LDA on r²SCAN+rVV10 geometries predicts that a free-standing (111) film of 5 cation layers cut from polar orthorhombic (Pca21) ZrO2 (polar axis c, with 2 × (OH⁻ added on the positive face and H⁺ added on the negative face) per 46 Å² cell) (remark: not checked against measurements; includes the effect of the field from its faces' net charge) has a slab energy in excess of the bulk crystal and free H2O at 0 K, divided by the total area of both surfaces of 0.764 J m⁻², an energy with respect to the bulk monoclinic (P21/c) phase and isolated H2O at 0 K of 258.2 meV per cation and a ΔE per surface charge pair added by H2O uptake, vs. the bare slab (negative if favorable) of -2.200 eV.